Calculated properties

## the aqueous cleavage of the Si-O bond of Si(OSiH3)F2-OSiH3 (a cluster model of SiO2) by HF2⁻, 1 further explicit water, etchant at 1 mol/L, associative path
ωB97M-V/SMD//B3LYP-D4 results
remark: this method missed its lab check; with so few waters the barrier may be far off
Gibbs energy barrier at 25 °C (largest rise from the reactants or any minimum reached first): 36.4 kJ/mol
log10 of the Eyring rate per bond in s⁻¹ (25 °C, 1 mol/L of etchant): 6.4
log10 of the second-order Eyring rate constant per bond in L mol⁻¹ s⁻¹ (25 °C, dilute limit): 6.6